At the r²SCAN+rVV10 level, a parallel bilayer of MoSi2N4 with its upper layer shifted 5/12 of the cell's long diagonal from AbBcBbA AbBcBbA stacking (under a vertical pressure of 2 GPa, sites lettered from the bottom, anions in capitals, AbBcBbA BcCaCcB is at 1/3) (remark: not checked against measurements) shows an energy (enthalpy) relative to AbBcBbA BcCaCcB stacking of 10.61 meV per unit cell, an interlayer spacing d (between the facing atomic planes) of 2.874 Å and a dipole potential step (upper vacuum relative to lower vacuum) of 128.8 mV.